γ-calcium metaphosphate was studied in r2SCAN meta-GGA (remark: signs depend on the cell's orientation), where its Pockels tensor component r23 equals 0.25 pm/V, its Pockels tensor component r53 equals 0.23 pm/V, its Pockels tensor component r11 equals -0.19 pm/V, its Pockels tensor component r42 equals -0.19 pm/V, its Pockels tensor component r21 equals -0.16 pm/V and its Pockels tensor component r51 equals 0.13 pm/V.
Within r²SCAN with spin–orbit coupling, tetragonal zinc germanium arsenide (P-4m2) (remark: The undoped crystal's own electrons and holes change the coefficient by 10 μV/K or more up to 10²⁰ per cm³ at 300 K, up to 10²⁰ at 600 K and up to 10²⁰ at 900 K, and the second set's often at heavier doping and lower temperature too. Those values, of which some even have their sign reversed, hang on the overlap, and on giving electrons and holes the same relaxation time. r2SCAN can close a real gap) is found to have an electrical conductivity per relaxation time σ/τ of the undoped material at room temperature of 9.3 ×10¹⁸ per Ω m s, an electrical conductivity per relaxation time σ/τ of the undoped material at 600 K of 12 ×10¹⁸ per Ω m s and an electrical conductivity per relaxation time σ/τ of the undoped material at 900 K of 16 ×10¹⁸ per Ω m s.